Simulation summary

According to ωB97X-D3(BJ), the gas-phase insertion MoOF4 + SiCl2 → MoO(SiCl2F)F3 has a Mo–F distance in the product (broken bond) of 3.47 Å, a BO_Mayer(Mo–F) of the broken bond in the product of 0.00, an interatomic distance R(Mo-Si) of the newly created bond in the product of 2.53 Å, a MBO(Mo–Si) for the new bond in the product of 0.88, an interatomic distance R(Si-F) of the newly created bond in the product of 1.58 Å and a MBO(Si–F) for the new bond in the product of 1.19.
According to ωB97X-D3(BJ), the activated complex of the gas-phase reaction in which SiH4 silylates MoF5 to yield Mo(SiH3)F4 and HF (doublet path) has a r_Mo–F (breaking bond) of 2.14 Å, a Mayer bond index of the breaking Mo···F bond of 0.45, a r_H–Si (breaking bond) of 1.79 Å, a Mayer bond index of the breaking H···Si bond of 0.31, an interatomic distance R(Mo-Si) of the incipient bond of 2.69 Å and a Mayer bond order of the developing molybdenum–silicon bond of 0.70.
At the ωB97X-D3(BJ) level, the MoO2F···SiH3F product complex formed by gas-phase abstraction from MoO2F2 by SiH3 (doublet) shows a Mo–F separation for the bond that undergoes scission in the reaction of 2.21 Å, a Mo-F MBO (bond broken on reaction) of 0.20, a silicon–fluorine distance for the bond that the reaction forms of 1.68 Å and a Si-F MBO (bond formed on reaction) of 0.76.
At the ωB97X-D3(BJ) level, gaseous MoF3⁻ (quintet, anion of: molybdenum trifluoride) (remark: a ground state's spin is unsure) shows a Mo–F interatomic distance (central atom to ligand) of 1.989 Å, a θ_min(F–Mo–F) of 86 degrees and a θ_max(F–Mo–F) of 137 degrees.
At the ωB97X-D3(BJ) level, the reactant-side complex (gas-phase ligand exchange, MoOF4 + SiH(CH3)3 → MoH(O)F3 + SiF(CH3)3) (singlet) shows a Mo–F separation for the bond that undergoes scission in the reaction of 1.85 Å, a Mo-F MBO (bond broken on reaction) of 0.86, a Si–H separation for the bond that undergoes scission in the reaction of 1.51 Å, a Si-H MBO (bond broken on reaction) of 0.72, a molybdenum–hydrogen distance for the bond that the reaction forms of 2.21 Å and a Mo-H MBO (bond formed on reaction) of 0.20.
According to ωB97X-D3(BJ), gaseous MoF2(OH)⁻ (triplet, anion of: difluoro(hydroxo)molybdenum) (remark: a ground state's spin is unsure) has a Mo–F interatomic distance (central atom to ligand) of 1.913 Å, a Mo–O distance of 1.915 Å, an angle F-Mo-F of 121 degrees and a F–Mo–O angle of 119 degrees.
According to ωB97X-D3(BJ), the ligand-exchange pathway from MoF6 + TiCl4 to MoClF5 + TiCl3F in the gas phase has a first reactant's reacting Mo–F bond length of 1.82 Å, a Mo–F Mayer bond order in the first reactant (reacting bond) of 0.97, a Hirshfeld charge q_Mo in reactant 1 of 1.15 e, a d(Ti–Cl) of the reacting bond in the second reactant of 2.16 Å, a Mayer bond order (MBO) of the reactive Ti–Cl bond in the second reactant of 1.20 and a Hirshfeld charge on Ti in the second reactant of 0.42 e.
At the ωB97X-V level, the transition state of the gas-phase ligand exchange MoOF4 + Si2H6 → MoH(O)F3 + SiH3SiH2F (singlet path) shows a r_Mo–F (breaking bond) of 2.10 Å, a Mayer bond index of the breaking Mo···F bond of 0.37, a r_Si–H (breaking bond) of 1.68 Å, a Mayer bond index of the breaking Si···H bond of 0.44, an interatomic distance R(Mo-H) of the incipient bond of 1.85 Å and a Mayer bond order of the developing molybdenum–hydrogen bond of 0.50.
At the ωB97X-D3(BJ) level, the transition state of the gas-phase protolysis MoF6 + CH3OH → Mo(CH3O)F5 + HF (singlet path) shows a r_Mo–F (breaking bond) of 2.23 Å, a Mayer bond index of the breaking Mo···F bond of 0.47, a r_H–O (breaking bond) of 1.28 Å, a Mayer bond index of the breaking H···O bond of 0.35, an interatomic distance R(Mo-O) of the incipient bond of 2.02 Å and a Mayer bond order of the developing molybdenum–oxygen bond of 0.77.
According to ωB97X-D3(BJ), the reactant complex of the gas-phase abstraction MoOF4 + SiCl3 → MoOF3 + SiCl3F (doublet) has a Mo–F separation for the bond that undergoes scission in the reaction of 1.85 Å, a Mo-F MBO (bond broken on reaction) of 0.84, a silicon–fluorine distance for the bond that the reaction forms of 2.97 Å and a Si-F MBO (bond formed on reaction) of 0.02.
At the ωB97X-D3(BJ) level, the ligand-exchange pathway from MoO2F2 + Al(CH3)3 to MoO2(CH3)F + Al(CH3)2F in the gas phase shows a first reactant's reacting Mo–F bond length of 1.84 Å, a Mo–F Mayer bond order in the first reactant (reacting bond) of 0.82, a Hirshfeld charge q_Mo in reactant 1 of 1.10 e, a d(Al–C) of the reacting bond in the second reactant of 1.96 Å, a Mayer bond order (MBO) of the reactive Al–C bond in the second reactant of 1.05 and a Hirshfeld charge on Al in the second reactant of 0.59 e.
At the ωB97X-V level, the MoF6 + TiCl4 → MoClF5 + TiCl3F ligand-exchange transition state in the gas phase (singlet path, step 1 of 2) shows a Mo–F separation for the bond that undergoes scission in the reaction of 1.95 Å, a Mo-F MBO (bond broken on reaction) of 0.59, a Ti–Cl separation for the bond that undergoes scission in the reaction of 2.29 Å, a Ti-Cl MBO (bond broken on reaction) of 0.82, a molybdenum–chlorine distance for the bond that the reaction forms of 2.85 Å and a Mo-Cl MBO (bond formed on reaction) of 0.47.
At the ωB97X-D3(BJ) level, the product complex that precedes separation into MoOClF3 and SiF(OSiH3)3 in the vapor-phase MoOF4 + SiCl(OSiH3)3 reaction (singlet; second reactant: a molecular model of a chloride; surface modeled: silica) shows a Mo–F separation for the bond that undergoes scission in the reaction of 2.46 Å, a Mo-F MBO (bond broken on reaction) of 0.16, a Si–Cl separation for the bond that undergoes scission in the reaction of 4.11 Å, a Si-Cl MBO (bond broken on reaction) of 0.00, a molybdenum–chlorine distance for the bond that the reaction forms of 2.27 Å and a Mo-Cl MBO (bond formed on reaction) of 1.11.
At the ωB97X-D3(BJ) level, the gas-phase reaction MoOF4 + cyclo[NHSiH2NHSiH2] → MoO(NHSiH2NHSiH2F)F3 (second reactant: a molecular model of a silazane ring of two Si; surface modeled: silicon nitride) (remark: the new group bends back onto the metal, which a surface may not allow) shows a Mo–F distance in the product (broken bond) of 4.99 Å, a BO_Mayer(Mo–F) of the broken bond in the product of 0.00, an interatomic distance R(Mo-N) of the newly created bond in the product of 1.92 Å, a MBO(Mo–N) for the new bond in the product of 1.13, an interatomic distance R(Si-F) of the newly created bond in the product of 1.61 Å and a MBO(Si–F) for the new bond in the product of 1.08.
According to ωB97X-D3(BJ), the gas-phase reaction MoH2Cp2 + SiF(OSiH3)3 → MoHCp2F + SiH(OSiH3)3 (second reactant: a molecular model of a fluoride; surface modeled: silica) has a length of the newly formed Mo–F bond in the first product of 2.01 Å, a Mayer bond order of the new Mo-F bond in the first product of 0.69, a q_Mo (Hirshfeld, product 1) of 0.48 e, a d(Si–H) of the new bond in the second product of 1.47 Å, a Mayer bond index for the Si-H bond formed in the second product of 0.97 and a Hirshfeld charge q(Si) at the reaction site of product 2 of 0.56 e.